Calculated properties

At the r²SCAN level, grain boundary diffusion of Mn along the Σ3(112)[1-10] symmetric tilt boundary of fcc Cu (remark: this method missed its lab check) shows a Mn_Cu–V_Cu pair migration barrier along [1-10] of 0.60 eV, a Mn_Cu–V_Cu pair migration barrier along [11-1] of 0.87 eV, an Em(Mn_i) along [1-10], interstitial or interstitialcy of 0.84 eV and an Em(Mn_i) along [11-1], interstitial or interstitialcy of 0.86 eV.